Simulation summary

the relaxation of a second structure type (r2SCAN) run on half-Heusler LiMgP finished: uncorrected DFT energy gap in the ZrBeSi structure type = 0.45 eV